| compound | case | functional | remark | result |
|---|---|---|---|---|
| bare Cu(100) | Ru atom (bonded to H and 6 C, and to 4 Cu of the surface) of intact adsorbed Ru(EtCp)2, coverage 0.99 per nm² | RPBE ΔSCF on r²SCAN+rVV10 geometries | not checked against measurements; partly dissociated, with a bond stretched by over 18%; less sure for a transition metal in a compound | core-level Ru 3d5/2 binding-energy shift (relative to Ru bonded to 10 C in gaseous Ru(EtCp)2, after adding the adsorbate-free surface's work function) -1.38 eV |
| NH2/NH-terminated β-Si3N4(0001) with 6.0 NH2 nm⁻² and 6.0 NH nm⁻² | Ru atom (in a molecule with no bond to the surface; bonded to 10 C) of intact adsorbed (2,4-dimethylpentadienyl)(ethylcyclopentadienyl)ruthenium, surface concentration Γ = 0.67 nm⁻² | HSE06 ΔSCF on r²SCAN+rVV10 geometries | not checked against measurements; less sure for a transition metal in a compound | core-level Ru 3d5/2 binding-energy shift (relative to Ru bonded to 10 C in gaseous Ru(EtCp)(dmpd)) -0.59 eV |